Crystal; Symmetry; System; Method; Remark; Result
In3Al2As5; R3m; at 1 GPa; LDA; -; computed direct band gap 0.293 eV
SnGeO4; Cmmm; -; r²SCAN+rVV10; -; average volume per atom 10.6 Å3/atom
orthorhombic potassium niobate; -; ε_biax = +0.8% in the (010) plane; r²SCAN+D3(BJ)-ATM; -; "total energy per atom referenced to zero strain 1.737 meV/atom; half-trace of the in-plane stress tensor (compression negative) 2.674 GPa"
Cu3Pt2; R-3m; ε_biax = -2.4% in the (0001) plane; MEAM (force field); without LO-TO splitting; maximum zone-center phonon frequency (no LO-TO splitting) 185 cm^-1
InPd3; P63/mmc; -; PBEsol; -; ρ(300 K) 20.8 μΩ·cm
BiSrBO4; C2/m; -; TM; -; mh* (harmonic average over directions) 4.097 m0
Nb4S5Se3; P3m1; -; rVV10+SOC; -; electronic density of states near the Fermi level (within about 0.4 eV) 0.740 states/eV per atom
SrBa3SSe3; Pmmm; -; r2SCAN; doubtful; average electron effective mass 0.43 m0
Ti2CdC; R3m; -; PET-OMat-S (machine-learned potential); -; "elastic stiffness constant C44 34.22 GPa; polycrystalline Poisson's ratio ν (Hill average) 0.278; polycrystalline longitudinal elastic wave velocity vl 5.611 km/s; vt (polycrystal) 3.113 km/s; Debye temperature derived from elastic moduli 416.6 K"
ZnTi; Cmmm; -; LDA; -; electronic density of states near the Fermi level (within about 0.4 eV) 0.747 states/eV per atom
PtSr2H4; I4/mmm; -; BEEF-vdW; -; compression modulus 38 GPa
Al7Pt; P-1; -; EAM (force field); without LO-TO splitting; maximum zone-center phonon frequency (no LO-TO splitting) 324 cm^-1
AlGaAs2; P3m1; ε_biax = +1.5% in the (0001) plane, all other strains zero; r2SCAN; -; "total energy per atom referenced to zero strain 5.650 meV/atom; half-trace of the in-plane stress tensor (compression negative) 2.627 GPa"
AgCd2GaSe2S2; Fmm2; -; r2SCAN; -; average electron effective mass 0.13 m0
GaIn3As3Sb; Pm; fixed In3GaP3Sb cell; HSE06; -; computed electronic band gap 0.19 eV
AgIF6; Fm-3m; -; HSE06; -; computed electronic band gap 3.24 eV
Pd6Ge2S; P-62m; -; r2SCAN; -; "cell length a 6.871 Å; mass per unit volume 10.07 g/cm^3; average nearest-neighbour interatomic distance 2.540 Å"
Mg6SSe5; C2/m; -; PBEsol; -; compression modulus 67 GPa
Y2ZrNiCu2Al3; Amm2; -; PBEsol; -; "electronic density of states near the Fermi level (within about 0.2 eV) 0.787 states/eV per atom; Voigt–Reuss–Hill shear modulus 37.82 GPa; isotropic Young's modulus in the Voigt–Reuss–Hill (VRH) scheme 101.2 GPa; polycrystalline Poisson's ratio ν (Hill average) 0.338; polycrystalline longitudinal elastic wave velocity vl 5.233 km/s; vt (polycrystal) 2.586 km/s"
NiPd2Ta; P4/mmm; ε_biax = -1.2% in the (001) plane; LDA; -; "electronic density of states near the Fermi level (within about 0.2 eV) 1.649 states/eV per atom; average vF 1.903 10⁵ m/s; maximum local spin moment 0.000 Bohr magnetons; total energy per atom referenced to zero strain 4.558 meV/atom; half-trace of the in-plane stress tensor (compression negative) -4.467 GPa"
PdTaGe2; P4/nmm; fixed TaCuGe2 cell; HSE06; -; computed electronic band gap 0.00 eV
aluminum tetraoxycarbide; Cmc21; under uniaxial strain of -1% in the [010] direction; r2SCAN; -; "total energy per atom referenced to zero strain 0.513 meV/atom; uniaxial stress (tension positive) -1.321 GPa"
LiNaKSb; R3m; -; r2SCAN; -; average volume per atom 33.1 Å3/atom
AlMoMn; P4/nmm; -; WC; -; electronic density of states near the Fermi level (within about 0.2 eV) 0.835 states/eV per atom
Mo2TaHfC4; Cmmm; -; HSE06; -; electronic density of states near the Fermi level (within about 0.2 eV) 0.325 states/eV per atom
tungsten thiotetrachloride; P-1; -; PET-OMAD-S+D3(BJ) (machine-learned potential); -; wavenumber of the lowest-lying optical phonon at the Brillouin zone centre (negative if imaginary) 47.52 cm^-1
TiZrS4Br4; C2; -; HSE06+D3(BJ); -; average volume per atom 24.0 Å3/atom
MgLu2SiO6; R-3; -; MACE-MPA-0 (machine-learned potential); -; "elastic stiffness constant C44 54.87 GPa; largest normal-mode wavenumber at the simulation cell's Brillouin-zone center 690.0 cm^-1; polycrystalline Poisson's ratio ν (Hill average) 0.240; polycrystalline longitudinal elastic wave velocity vl 5.077 km/s; vt (polycrystal) 2.970 km/s; Debye temperature derived from elastic moduli 448.1 K"
CsSiS3; P-1; -; r²SCAN0; -; computed direct band gap 4.425 eV
PtTiSSe3; Pm; -; HSE06+D3(BJ); -; computed electronic band gap 0.24 eV
NaGeP; R3m; -; PBEsol; -; "mh* (harmonic average over directions) 0.438 m0; Voigt–Reuss–Hill shear modulus 27.74 GPa; isotropic Young's modulus in the Voigt–Reuss–Hill (VRH) scheme 68.48 GPa; elastic stiffness constant C11 111.1 GPa; elastic stiffness constant C12 23.46 GPa"
ZrRhNiCu; Pmmm; +3% uniaxial strain along [001]; rSCAN; -; "electronic density of states near the Fermi level (within about 0.2 eV) 0.217 states/eV per atom; average vF 3.759 10⁵ m/s"